HISS run on an O vacancy with added F near the interface of monoclinic HfO2(001) on amorphous SiO2, 5.9 Å into the monoclinic HfO2 from interface 1 (remark: one site in one model; the same calculation in HSE06 missed its lab check) finished: transition level above valence band of monoclinic HfO2 (+1/0) = 6.20 eV, transition level above valence band of monoclinic HfO2 (0/-1) = 6.36 eV